At the DFT (PBEsol) level, the hR24-tungsten triboride (101̄1) surface shows an E_surf of 3.06 J/m².
At the r2SCAN meta-GGA level, the (100) surface plane of InGa₂AlO₆ (indium gallium aluminum oxide) in C2/m, #12 shows an ionisation energy of 7.07 eV.
According to DFT (PBEsol), the (211) surface plane of Ta-Re-Zn compound Ta₂ReZn in Fm3̄m, #225 has a vacuum work function of 4.32 eV.
At the r2SCAN meta-GGA level, ScTi3Ni12 in Im-3m shows an average formation energy E_f for a vacancy set of 1.97 eV.
At the r2SCAN meta-GGA level, BaHfP₂ (barium hafnium phosphide) in R3̄m, #166 shows an incompressibility of 77 GPa.
At the r2SCAN meta-GGA level, VSrBa₂O₄N in P2₁/c, #14 shows a G-modulus of 44 GPa and a modulus of elasticity in tension of 110 GPa.
According to DD-r2SCANH with spin-orbit coupling, Ta₄Ca₃O₁₂F₂ in R3̄m, #166 has an excess of the smallest direct bandgap over the fundamental bandgap at the DD-r2SCANH level of 0.22 eV.
According to r2SCAN meta-GGA, ThRu3 in P63/mmc (remark: the magnetic order is undecided) has a magnetization M of 0.14 μ_B/atom.
At the r2SCAN meta-GGA level, Ta3Nb3Sb2 in P4mm shows an incompressibility of 61 GPa.
At the HSE06 hybrid DFT level, AlLiGe₂N₄ in Pc, #7 shows a calculated direct band gap of 4.59 eV and a calculated SOC-corrected band gap of 4.59 eV.
At the r2SCAN meta-GGA level, PtNiK₆H₂S₄O₁₂Cl₄ in Cm, #8 shows a magnetization M of 0.00 μ_B/atom.
At the r2SCAN meta-GGA level, KTa2Mo2Si8N16 in Amm2 shows a ΔH_f of -1.18 eV atom⁻¹.